Ordered Mo-for-Ti substitution (1 per 8 Ti sites) in TiN (Fm-3m) (neutral Ti7MoN8 cell of symmetry Fm-3m, in tension along [100], other stresses relaxed) was studied in r2SCAN, where its shortest Ti–N bond length at peak stress among bonds present in the unstrained crystal equals 2.03 Å, its length of the longest original Ti–N bond at the stress maximum equals 2.44 Å, its shortest Mo–N bond length at peak stress among bonds present in the unstrained crystal equals 2.12 Å and its length of the longest original Mo–N bond at the stress maximum equals 2.46 Å.